crystal & system & method & remark & work function of the uncoated surface [eV] \\
\hline
bare Al(111) & ordered monolayer of the amine C10H6F17N (R-NH2 → RNH2*, R = 1H,1H,2H,2H-perfluorodecyl), 2.9 molecules per nm², 1 per cell & optB88-vdW on rev-vdW-DF2 geometries & not checked against measurements; noisy by about 0.05 eV & 4.20 \\